Calculated properties

| Crystal | Space group | System | Method | Result |
|---|---|---|---|---|
| TaScC2 | Pmmn | neutral C vacancy (next to 4 Sc and 2 Ta), 32-atom supercell, referenced to the pure elements | GGA-PBEsol | formation energy 0.55 eV |
| Cu6PdPt | P4/mmm | neutral Pt vacancy, 32-atom supercell, referenced to the pure elements | SevenNet-l3i5 (machine-learned potential) | formation energy 1.86 eV |
| SnPtMg | F-43m | neutral Pt-on-Sn antisite defect, supercell of 24 atoms | GGA-PBEsol | N(E) within ~0.4 eV of EF 0.447 states/eV per atom |
| TiZrAs | - | (100) film, thickness ≈ 8 Å | r2SCAN meta-GGA | WF 3.71 eV |
| (010)-oriented Cu5Pd6Ta surface | Cmmm | slab thickness = 17.6 Å | r2SCAN+SOC | N(E) within ~0.2 eV of EF 0.307 states/eV per atom |
| AuSrAs | P-6m2 | - | PET-OMat-S (machine-learned potential) | E_f -0.92 eV/atom |
| FeCr3Mo2 | R-3m | - | GGA-PBEsol | computed electronic band gap 0.00 eV |
| Hf3Co4Si4 | Immm | - | r2SCAN meta-GGA | cell volume per atom 13.6 Å³ per atom |